a-InGaZnO₄ model prepared by cooling at 3 K/ps, nearest metal to an H on metal at an O vacancy holding one H (charge -1; with two electrons trapped on metals)
functional: HSE06 ΔSCF on r2SCAN geometries
remark: not checked against measurements; a learned potential made the glass; without the cell's charged background, about 0.2 eV higher per unit of positive charge; most sites may ionize in a larger cell; most sites are probably less stable than at charge +1
core-level In 3d binding-energy shift (relative to its element's mean in the defect-free film, mean over 5 sites where that is In): -0.19 eV
core-level In 3d binding-energy shift (relative to its element's mean in the defect-free film, lowest of 5 sites where that is In): -0.60 eV
core-level In 3d binding-energy shift (relative to its element's mean in the defect-free film, highest of 5 sites where that is In): 0.22 eV